- Br2ICl [C2/m]: r2SCAN+D3(BJ) compression modulus 11 GPa
- MgMn2Cl6 [C2/m], neutral Cu interstitial defect (Cu_{i}), 36-atom cell, chemical potentials of the pure elements: HSE06 (remark: not the ground state; doubtful: it includes the strain energy of another functional's geometry) defect formation energy 3.1 eV
- IrPtGe2 [P21/m], (001) surface, 18.6 Å film: PBEsol near-Fermi-level density of states (DOS, window half-width ≈ 0.2 eV) 0.306 states/eV per atom
- Sr2PdCu3Sn4 [P-4m2], neutral Pd antisite on the Sn site (PdSn) (site 2 of 3), 30-atom cell, chemical potentials of the pure elements: HSE06 (remark: doubtful: it includes the strain energy of another functional's geometry) defect formation energy -0.3 eV
- LaAgIn5 [P4/mmm], neutral In interstitial, 28-atom cell: r2SCAN+SOC near-Fermi-level density of states (DOS, window half-width ≈ 0.4 eV) 0.420 states/eV per atom
- VMoPt14 [P4/mmm], neutral vanadium antisite on the Pt site (site 5 of 5), 32 atoms per supercell: HSE06 near-Fermi-level density of states (DOS, window half-width ≈ 0.4 eV) 0.602 states/eV per atom, degree of spin polarisation around E_F 4.59 %, M_tot per cell 5.212 μ_B, max. atomic spin moment m_s 1.897 μ_B
- MnBe5Te6 [Cm]: PBEsol+DMFT highest long-lived on-site d-electron moment in the paramagnetic (PM) phase 4.798 μ_B, instantaneous d-shell moment (maximum over sites) 4.820 μ_B
- Rb6Tl3AsP2 [C2]: r2SCAN mass density 4.510 g/cm³, nearest-neighbor distance averaged over all atoms 3.146 angstrom, cell parameter a 10.21 angstrom, unit-cell parameter b 13.22 angstrom, unit cell dimension c 6.934 angstrom, β (conventional cell) 96.55 degrees
- GeSi2C3 [Cm], neutral C vacancy (VC) (site 3 of 3), 54-atom cell, chemical potentials of the pure elements: r2SCAN defect formation energy 2.6 eV
- Sc8SiAs3Te4 [R-3m], Cl incorporated on the Te sublattice (ClTe) (site 1 of 2), 1 in every 8 substituted: PBEsol near-Fermi-level density of states (DOS, window half-width ≈ 0.4 eV) 0.422 states/eV per atom
- Y4CSeS2 [P2/m], I incorporated on the S sublattice (IS) (site 2 of 2), 1 in every 8 substituted: r2SCAN near-Fermi-level density of states (DOS, window half-width ≈ 0.4 eV) 0.290 states/eV per atom
- ordered Cs0.5NaLi1.5Bi [P3m1]: r2SCAN C33 28.85 GPa, C44 0.67 GPa, max. Γ phonon freq. (computed cell) 389.2 cm-1, enthalpy of mixing ΔH_mix from the P3m1 end members CsNa5Bi2 and CsLi5Bi2 26.14 meV/atom, Poisson's ratio ν_H in the Hill approximation 0.360
- Tl2HgSnTe4 [I-42m], (100) surface, slab thickness = 16.8 Å: HISS+SOC E_vac − E_CBM 4.6 eV
- SrLaGa2 [P2_1/m]: PBEsol min. optical phonon freq. at Γ (imag. as negative) 52.01 cm-1
- rhombohedral LaAlO3, Pb incorporated on the Al sublattice (PbAl), x_Pb = 12.5%: r2SCAN cell parameter a 5.499 angstrom, unit cell dimension c 13.32 angstrom, average bond length at the dopant site (6 nearest neighbors) 2.205 angstrom, change in cell volume per atom 6.574 %
- Cu2SiO3 [Cmc21], (110) surface, 4.7 Å film: PBEsol E_vac − E_CBM 4.8 eV